Calculated properties

| compound | space group | method | magnetic moment per atom [μ_B/atom] |
|---|---|---|---|
| Ag2Cr2PS6 | C2/m | r2SCAN | 0.00 |
| Ta2FeSi2 | C2/m | r2SCAN | 0.00 |
| BaTi2P2O | P4/mmm, No. 123 | r2SCAN | 0.00 |
| MgFe4B4 | P42/n, No. 86 | r2SCAN | 0.00 |
| La3Zn4Al4 | Immm, No. 71 | r2SCAN | 0.06 |
| Rh2MnIn | P4/mmm, No. 123 | r2SCAN | 1.18 |
| CeHO | P4/nmm, No. 129 | r2SCAN | 0.33 |
| V12AuAl3 | Pmmm, No. 47 | r2SCAN | 0.00 |